Computed values

With GGA-PBEsol, we obtain for CrB-type GeY (r2SCAN-optimized geometry with lattice parameters c < a < b) a ballistic conductance per unit area across the (001) plane of 0.688 ×10¹⁵ S/m², a ballistic conductance per unit area across the (100) plane of 0.180 ×10¹⁵ S/m², a ballistic conductance per unit area across the (010) plane of 0.283 ×10¹⁵ S/m², a ballistic conductance per unit area across the (110) plane of 0.202 ×10¹⁵ S/m², a ballistic conductance per unit area across the (101) plane of 0.518 ×10¹⁵ S/m² and a ballistic conductance per unit area across the (011) plane of 0.649 ×10¹⁵ S/m².

With HSE06 hybrid DFT, we obtain for MoPt in Pmma (remark: not checked against measurements) a ballistic conductance per unit area across the (001) plane of 0.366 ×10¹⁵ S/m², a ballistic conductance per unit area across the (100) plane of 0.677 ×10¹⁵ S/m², a ballistic conductance per unit area across the (010) plane of 0.777 ×10¹⁵ S/m², a ballistic conductance per unit area across the (110) plane of 0.825 ×10¹⁵ S/m², a ballistic conductance per unit area across the (101) plane of 0.576 ×10¹⁵ S/m² and a ballistic conductance per unit area across the (011) plane of 0.728 ×10¹⁵ S/m².